Simulation summary

Mn2P2SeS5, 2D sheet by PBE (remark: not the ground state; doubtful: it includes the strain energy of another functional's geometry) => ΔE_mix vs. isostructural 2D MnPSe3 and 2D MnPS3 1.891 meV atom⁻¹